SCAN+rVV10 gives AlGaIn₂P₄ (#6) (uniaxial strain ∥ [010]: -3%) a strain energy of 8.528 meV/atom and a uniaxial stress (+ tensile, − compressive) of -4.041 GPa.
DFT (PBEsol) predicts that SnCuAu₂ (#160) (-0.5% isotropic strain within the (101̄0) plane) has a lowest optical phonon frequency at Γ (imaginary shown as negative) of 80.63 cm^-1.